Computed values

Crystal & Space group & Case & Theory & Work function [eV] \\
\hline
hexagonal La$_{5}$Pb$_{3}$(10$\bar{1}$1) surface & P6$_{3}$/mcm, #193 & La-terminated, with Pb beneath & r²SCAN & 3.0 \\
rhombohedral B$_{6}$C(10$\bar{1}$1) surface & R$\bar{3}$m, #166 & terminated by 2 B, with 2 B and C beneath & r²SCAN & 4.8 \\
tetragonal B$_{2}$LaNiRu(101) surface & I$\bar{4}$m2, #119 & terminated by a half layer of La, with Ni beneath & r²SCAN & 2.4 \\
tetragonal Ca$_{2}$CuGe$_{4}$Mn$_{3}$(100) surface & P$\bar{4}$m2, #115 & CaMnCuGe$_{2}$-terminated, with CaMn$_{2}$Ge$_{2}$ beneath & r²SCAN & 3.8 \\
W17O47 & P2/m & (100) surface, ending in O over W, O, O and WO2 & r²SCAN & 4.6 \\
filled skutterudite Co$_{4}$Sb$_{12}$Sn(211) surface & - & Co$_{2}$SnSb$_{2}$-terminated, with 2 Sb beneath & r²SCAN & 4.4 \\
tetragonal In$_{2}$MgSn(101) surface & P4mm, #99 & Sn-terminated, with Mg beneath & r²SCAN & 4.0 \\
tetragonal B$_{2}$CrTa$_{2}$(201) surface & P4/mbm, #127 & B-terminated, with Ta beneath & r²SCAN & 4.6 \\
orthorhombic AuLa(210) surface & Pnma, #62 & Au-terminated, with La beneath & r²SCAN & 2.9 \\
orthorhombic CCr$_{2}$(111) surface & Pbcn, #60 & Cr-terminated, with Cr and Cr beneath & r²SCAN & 3.8 \\
Ta2FeB2 & P4/mbm & (100) surface, ending in Fe over B & r²SCAN & 4.3 \\
CaPdPt2O6 & Cmmm & (001) surface, ending in half a plane of Pt2O2 over CaPdO4 & r²SCAN & 6.2 \\
orthorhombic CaGe$_{2}$Pt(001) surface & Cmcm, #63 & CaGe$_{2}$-terminated, with Ge beneath & r²SCAN & 3.8 \\
AgPS & Pnma & (010) surface, ending in AgPS over AgPS & r²SCAN & 5.3 \\
cubic CoCr$_{3}$(110) surface & Pm$\bar{3}$n, #223 & terminated by a half layer of Cr, with Cr and Co beneath & r²SCAN & 3.8 \\
tetragonal AgCaYZn(001) surface & P4mm, #99 & terminated by a half layer of Ca, with Zn beneath & r²SCAN & 2.4 \\